First-principles data

Ga_Hf point defect close to the interface of amorphous HfO2 on amorphous In3GaZn2O8, 5.8 Å deep in the a-HfO2 layer measured from interface 2, bonded to 6 O | hybrid DFT (HSE06) (remark: one site in one model; a metastable level; involves a charge at which the stack's own anions bond to each other; this method missed its lab check) | Fermi level above the amorphous In3GaZn2O8 VBM at which charge states +1 and 0 have equal formation energy: 1.71 eV | conduction band minimum of amorphous In3GaZn2O8 minus the (+1/0) charge transition level: 0.55 eV | Fermi level above the amorphous HfO2 VBM at which charge states +1 and 0 have equal formation energy: 1.62 eV | conduction band minimum of amorphous HfO2 minus the (+1/0) charge transition level: 3.94 eV
gaseous RuCl3I | PBE0-D3(BJ)//ωB97X-D3(BJ) (remark: a ground state's spin is unsure) | E_T − E_S: 14.7 kJ mol⁻¹ | energy of the quintet relative to the singlet: 11.2 kJ/mol
bare Al(111) surface, ordered monolayer of the carboxylic acid C11H5F17O2 (R-COOH → RCOO* + ½ H2, R = 1H,1H,2H,2H-perfluorodecyl) | r2SCAN+rVV10 on rev-vdW-DF2 geometries (remark: this kind of calculation missed its lab check) | grafting density σ with minimum energy per molecule (σ = 2.42, 2.9 or 3.63): 3.63 molecules/nm²
4H-silicon carbide (P63mc), complex of As on the Si site and Ti on the Si site (As_{Si}–Ti_{Si}), 4H polytype, charge 0, spin 1/2, on the hexagonal site of Si and the quasi-cubic site of Si, about Cs symmetry, nucleus: As with 4 C at 1.89 to 1.94 Å, part of the defect, 3.2 Å from the atom with the most spin | PBEsol on HSE06 geometries (remark: the isotropic part lacks core polarization; in a test radical the isotropic part was over 25% off the all-electron value) | Fermi contact hyperfine constant of ⁷⁵As: 411 MHz | ⁷⁵As anisotropic HFCC (A∥ − A_iso)/2: 4.93 MHz